Calculated properties

1. Cd2Si2AsP3 (C2, monoclinic): DFT-r2SCAN mean atomic volume 21.8 Å³ per atom
2. AuInSnTe4 (I-4): DFT-r2SCAN magnetization M 0.00 Bohr magnetons per atom
3. Y5N3F4 (C2/m, monoclinic): r2SCAN+D4 E_f -2.93 eV per atom
4. Li2InAl (R-3m, rhombohedral): DFT-r2SCAN ratio of the second-largest to the largest principal plasma energy 0.90, solar absorptivity of a planar surface 41 %, T_vis (daylight, 10 nm thick film) 10 %, plasmonic quality factor −ε1/ε2 at 250 nm 2.53, power reflection coefficient at 250 nm 79 %, reflectance difference between polarizations at 250 nm 0 points
5. Cd4SeS3 (I-42m, tetragonal): r2SCAN, without spin-orbit coupling, over all directions electron band mass 0.15 mₑ
6. (NO)(B2F7) (P1, triclinic), (212) face: r2SCAN+rVV10 (remark: perhaps lowered by a distortion) surface energy per unit area 0.20 J m-2
7. half-Heusler ZrPdPb (F-43m, cubic), temperature: 900, bands: hse06, carriers: electrons, doping: 19: strained cells' stresses (r2SCAN) P-wave modulus (AMSET input) 189 GPa
8. Ga2Se5 (P2_12_12, orthorhombic): r2SCANh calculated bandgap 1.87 eV
9. Ti2V2C3 (Cmmm, orthorhombic): anisotropic Eliashberg theory in r2SCAN anisotropic Eliashberg Tc (r2SCAN) 0.0 K
10. LaBi2Te4I (R3m, rhombohedral): optB86b-vdW mean atomic volume 37.4 Å³ per atom
11. Mg2TiO3 (P31m, trigonal): DFT-r2SCAN magnetization M 0.00 Bohr magnetons per atom
12. Na4Tl4Al6Si6O24BrF(01-12) slab (R3, rhombohedral): DFT-r2SCAN (remark: may be polar) surface energy per unit area 1.21 J m-2